When C22H32MnN12O10 (P-1, No. 2) is calculated with r2SCAN+rVV10, the energy above hull is 181 meV/atom, the cohesive energy is 4.71 eV/atom and the density is 1.69 g/cm³.